Simulation summary

Na2TaNbO6 (R3, no. 146), -1% biaxial strain in the (0001) plane by DFT-PBE → calculated electronic band gap 2.71 eV